DFT results

r2SCAN+rVV10 run on CdGaPS (space group R3m) finished: volume = 22.2 Å³/atom
r2SCAN+U run on triclinic Li5Ni2Co3O10 (lithium nickel cobalt oxide) (space group P-1) finished: volume = 8.2 Å³/atom
r2SCAN run on hexagonal Y-Os-Be-Al compound YOs3Be2Al6 (space group P6/mmm) finished: volume = 14.5 Å³/atom
r2SCAN+rVV10 run on tetragonal K-Nb-W-Bi compound K3Nb4W18Bi4 (space group P4/mmm) finished: volume = 23.5 Å³/atom